When the reaction NH2* + H* → NH* + H2(g) (elimination from an adsorbed fragment; the group's H leaves with the other site's H) at two bonded surface atoms (Al-NH2 and N-H) on otherwise uncovered (10-10) surface of AlN (lateral cell area of 1.23 nm²) is calculated with RPBE//r2SCAN+rVV10 (remark: not checked against measurements; other bonds change too; the path's product lies well above the lowest; the surface rearranged as it relaxed), the desorption energy of the gas-phase product is -0.02 eV.

When the etch step (*O)3Si(OH) + H2O(g) + H2O(g) → (*O)2Si(OH)2 + *OH + H2O(g) (H2O breaking the Si-O back bond, with a second H2O as the proton's relay) on α-cristobalite SiO2(101) at 4.9 NH2/nm² (1.63 nm² slab model) is calculated with rev-vdW-DF2//r2SCAN+rVV10 (remark: not checked against measurements; a better way to the gas may need less; the surface is metastable, as it has a lower form), the desorption energy E_des of the volatile product is 0.38 eV.